| formula | system | method | remark | Al 2p3/2 core-electron binding energy (CEBE) from the adsorbate-free substrate's vacuum level on a scale anchored to one measured line [eV] |
|---|---|---|---|---|
| AlN(0001) with NH2 (θ = 3/4) and NH3 (θ = 1/4) coadsorbed on separate top-layer Al atoms | surface Al atom (bonded to 3 N, and to F of the adsorbate; 1.9 Å below the adsorbate-free surface's top heavy atom) beside reacted HF (split into F (on Al) and H (on N)), coverage 1.00 per nm² | PBEsol ΔSCF on r2SCAN+rVV10 geometries | its lab check passed, but had no case like this; the slab has an unscreened polarization field; the slab's own field lowers the top's lines by roughly 0.55 eV against the substrate's; its calibration, in a metal, may not carry over; other products may be lower | 77.30 |